Computed values

With MACE-MPA-0+D3(BJ) (machine-learned potential), we obtain for the (100) face of alpha-cristobalite silicon(IV) oxide (5.0 Å thin film) a specific surface energy of 0.9 J/m2. As measured, SiO2 (amorphous) has a mean surface energy of 0.259 J/m² (296 K, heat of solution).